{"compound": "Ir atom dissolved interstitially in amorphous Zn₂SiO₄", "system": "in charge state 0, mean value across supercells", "method": "r2SCAN", "remark": "a learned potential made the glass", "QTAIM charge of Ir at the transition state of migration [e]": 0.21, "total spin magnetic moment at the top of the migration barrier [Bohr magnetons]": 1, "distance from Ir to its nearest atom at the transition state of migration [Å]": 1.96, "elastic strain energy of the glass network at the migration transition state [eV]": 3.18}